DFT results

PBEsol ΔSCF on r2SCAN geometries run on amorphous HfO2 sandwiched between TiN(001) electrodes with 5.2 additional O atoms/nm², Ti atom (bonded to 5 N at 1.99 to 2.25 Å and 1 O at 2.06 Å; bonded to the added N; in the electrode's outer plane) at interstitial N (1.2 Å outside the electrode's outer plane) in a stack (remark: atoms' shifts narrowly missed their lab check; one small model of the interface; the stack has a lower, rebuilt form; includes a wider rearrangement of the stack) finished: change in the same atom's Ti 2p binding energy on introducing the defect = -0.33 eV, initial-state part of the defect-induced Ti 2p BE shift (same atom, with vs. without the defect) = -0.36 eV, final-state term of ΔEB(Ti 2p) relative to the same atom in the defect-free model = 0.03 eV